DFT results

r2SCAN+rVV10 run on H-covered Si(100)-p(2×1) with all dimers doubly occupied (one H per dimer Si), surface Si atom (bonded to 3 Si, and to Hf of the adsorbate; 0.2 Å above the adsorbate-free surface's top heavy atom) beside the adsorbed product of the step Si-H* + Hf(NEtMe)4 → Si-Hf(NEtMe)3* + HNEtMe, coverage 0.85 × 10¹⁴ cm⁻² (remark: the product may have lower forms) finished: length of the shortest silicon–silicon bond = 2.37 Å, longest Si-Si bond distance = 2.43 Å, length of the Si-Hf bond to the adsorbed species = 2.80 Å